We ran r2SCAN+SOC on HgZnCdSe₃ (Cc) (remark: doubtful: it includes the strain energy of another functional's geometry) and found that its mixing energy relative to HgZn₂Se₃ and HgCd₂Se₃ in the Cc structure is 2.204 meV/atom.